DFT results

When a hafnium-on-indium substitution (site 1 of 2) in InAlSb<sub>2</sub> (Cm) (25% Hf doping) is calculated with HSE06 (remark: doubtful), the net spin magnetization integrated over the cell is 0.499 μB and the maximum local spin moment is 0.234 μB.

We ran r²SCAN on a niobium-on-titanium substitution in BaTiO<sub>3</sub> (Pmm2) (doped with 25% niobium and biaxially strained by -1% in the (100) plane) (remark: doubtful) and found that its net spin magnetization integrated over the cell is 0.250 μB and its maximum local spin moment is 0.049 μB.

When a neutral Se vacancy (site 2 of 2) in Mo2S2SeTe (P3m1) (36-atom cell) is calculated with r2SCAN+rVV10 (remark: doubtful), the net spin magnetization integrated over the cell is 0.116 μB and the maximum local spin moment is 0.034 μB.

We ran PBEsol on O substituting for N (site 4 of 4) in α-Si3N4 (P31c) (1 in 16) (remark: doubtful) and found that its net spin magnetization integrated over the cell is 0.154 μB and its maximum local spin moment is 0.004 μB.